Computed values

Formula	Symmetry	Functional	Volume [Å^3/atom]
Ba2Sc4Ac2O11	Pmmm	PBE	14.9
NiRhF7	C222_1	r²SCAN+U	12.2